Simulation summary

According to RPBE//rev-vdW-DF2, the reaction MoOCl4(g) + 2 HCHO(g) → Mo(s) + CO2(g) + CO(g) + 4 HCl(g) (remark: this method missed its lab check, putting depositions too far uphill) has an electronic reaction energy of 0.68 eV, a reaction free energy with each gas at 1 bar (200 °C) of -1.42 eV, a reaction free energy with each gas at 1 bar (300 °C) of -1.80 eV and a reaction free energy with each gas at 1 bar (400 °C) of -2.18 eV.